With AM05, we obtain for the (010) surface of Cs4RhO4 (space group C2/m) (13.2 Å film) an ionisation energy of 2.58 eV.